Calculated properties

We ran PBEsol + Kubo-Greenwood on B randomly substituted for Al in NiAl [Pm$\bar{3}$m, no. 221] (concentration 12% on the aluminum sublattice, 6.1 per 100 sites overall, frozen ions, orientationally averaged) (remark: many defects may have changed form on relaxing) and found that its residual resistivity is 35.9 μΩ cm and its residual resistivity per defect concentration is 5.9 μΩ cm per % of sites.

We ran optB88-vdW//rev-vdW-DF2 on the reaction Ru(PhEt)(chd)* → Ru(chd)* + PhEt* on Ru(10-15) precovered with 5.9 NH per nm² (1.69 nm² cell, PhEt: ethylbenzene, chd: 1,3-cyclohexadiene) (remark: the same calculation in rev-vdW-DF2 missed its lab check on clean surfaces' barriers; the layer rearranges into a higher form than its reference, and a lower one may exist; the search may have missed a lower arrangement of the layer) and found that its energy of the transition state relative to the gas-phase reactant is -2.49 eV.

When adsorbed CH$_{2}$CHCH → adsorbed CHCHCH + adsorbed H on θ-CuAl$_{2}$(101) with Al/Cu termination is calculated with rev-vdW-DF2 (remark: the surface itself rearranges), the C-H distance in the transition state (breaking bond) is 1.72 Å, the magnitude of the transition state's imaginary frequency (rigid slab) is 1030 cm-1, the net Bader charge on the adsorbate in the transition state is -1.64 e and the zero-point correction to the forward barrier is -0.16 eV.

When the gas-phase ligand exchange TaH3Cp2 + SiH3N(CH3)2 → TaH2(N(CH3)2)Cp2 + SiH4 is calculated with r²SCAN-D4//ωB97X-D3(BJ) (remark: not checked against measurements), the reaction enthalpy at 298 K is 58.8 kJ/mol.

We ran PBEsol ΔSCF on r²SCAN geometries on the nitrogen-hafnium pair (N$_{\mathrm{O}}$–Hf$_{\mathrm{La}}$) in A-type La$_{2}$O$_{3}$ (charge 0, on the O site with 4 La at 2.37 to 2.45 Å, atom: N with 1 Hf at 1.96 Å and 3 La at 2.39 Å, part of the defect) (remark: such values missed their lab check) and found that its core-level N 1s binding-energy shift (relative to N on O's site at charge -1) is 0.76 eV.

When O at the coincidence interface of Rh(111) with N-terminated WC-type TaN(0001) (one solute atom per 1.00 nm², matched at 16:13 surface cells, rotated by 13.9°, TaN strained by 1.5% and 1.5%) is calculated with DFT (PBEsol) (remark: not checked against measurements; an idealized interface, with no sites tried inside the TaN), the segregation energy from an interstitial site in bulk Rh (negative if bound) (most stable site) is -1.47 eV.

We ran ωB97M-V//ωB97X-D3(BJ) on the gas-phase ion-pair formation e⁻ + Cu(nacnac)(PF3) → Cu(nacnac)⁺ + PF3⁻ + e⁻ (nacnac: N,N'-dimethyl-2,4-pentanediiminato) (remark: not checked against measurements) and found that its thermochemical threshold energy at 0 K is 8.19 eV.

We ran DFT (r2SCAN) on diamond (space group Fd-3m) doped with 0.781 at.% substitutional silicon on carbon sites (1.4×10²¹ atoms/cm³) (periodically repeated neutral dopants, lattice constants fixed at the undoped r2SCAN values) (remark: not checked against measurements) and found that its calculated change in the band gap from the dopants' lattice strain alone is -0.029 eV.